ScAlN2 (P2/m) by PET-OMAD-S (machine-learned potential) => formation enthalpy -1.64 eV/atom
cubic Cu1 Ga1 La1 Mg1 (F-43m) by MS-B86bl => formation enthalpy -0.34 eV/atom
tetragonal Br5 Cs2 In1 (P4/mmm) by HSE06 => formation enthalpy -1.55 eV/atom
HfMnPdRh (F-43m) by OFR2 => formation enthalpy -0.56 eV/atom